Calculated properties

Task: estimate the RPBE result for SmCu6In6 in Immm (remark: +0.85 eV on another face).
Answer: RPBE adsorption energy difference (COOH minus HCOO) 1.694 eV